Calculated properties

HSE06, with r²SCAN's spin-orbit correction predicts that Ag2W2O7 in P-1 (wavelength: 248, thickness: 2000, diameter: 50, bias: 3, gap: HSE06, bands: semilocal) has a theoretical energy gap of the photodiode's absorbing layer of 2.83 eV.
HSE06, with r²SCAN's spin-orbit correction predicts that ordered Mg0.6Hg0.4Se in I-4m2 has a theoretical energy gap of the photodiode's absorbing layer of 1.37 eV.
HSE06, with r²SCAN's spin-orbit correction predicts that kesterite Ag2ZnSnTe4 (wavelength: 840, thickness: 500, diameter: 5, bias: 0, gap: HSE06, bands: semilocal, electron mobility: 2000, hole mobility: 100) (remark: with an input set by hand) has a theoretical energy gap of the photodiode's absorbing layer of 0.70 eV.
HSE06, with r²SCAN's spin-orbit correction predicts that MgHfO3 in R3c has a theoretical energy gap of the photodiode's absorbing layer of 6.85 eV.
HSE06, with r²SCAN's spin-orbit correction predicts that HfSiO4 in I41/amd (wavelength: 150, thickness: 2000, diameter: 80, bias: 5, gap: HSE06, bands: semilocal) has a theoretical energy gap of the photodiode's absorbing layer of 7.23 eV.
HSE06, without spin-orbit coupling gives Na2SiO3 in Cmc2_1 a theoretical energy gap of the photodiode's absorbing layer of 5.75 eV.
HSE06, without spin-orbit coupling predicts that Pr2ThS5 in Pnma (remark: 4f levels left out) has a theoretical energy gap of the photodiode's absorbing layer of 2.22 eV.
HSE06, with r²SCAN's spin-orbit correction predicts that Cs2WSe4 in Pnma has a theoretical energy gap of the photodiode's absorbing layer of 2.23 eV.